Calculations on Ta2WN3 (space group P-6) with LDA yield an energy of formation of -1.15 eV/atom. Calculations on CrFeO3 (space group R-3) with PBE yield an energy of formation of -1.64 eV/atom. Calculations on HfVN2 (space group P4/mmm) with PBEsol yield an energy of formation of -1.42 eV/atom. Calculations on GaSbTe3 (space group Cc) with PBE yield an energy of formation of -0.15 eV/atom.